Cu(100) with 3.9 Br per nm² on its terrace, etch step *CuBr + *Br → CuBr2(g) (the Cu is an adatom, and takes Br from the terrace), 1.01 nm² cell / r²SCAN+rVV10 / Bader charge of the reacting Br atom at the transition state: -0.47 e
amorphous In-Ga-Zn oxide (In:Ga:Zn = 2:1:3), O atom (bonded to 2 In and 1 Ga; 2.55 Å from the defect) at an O vacancy holding two H (charge 0; as two H on metals; the missing O was bonded to 1 In, 1 Ga and 2 Zn; nearest metals Ga at 1.9 Å, Zn at 2.1 Å, Zn at 2.1 Å, In at 2.4 Å and Zn at 3.3 Å) / HSE06 on r²SCAN geometries (remark: such values missed their lab check; a learned potential made the glass) / quadrupole coupling C_Q of ¹⁷O: 5.15 MHz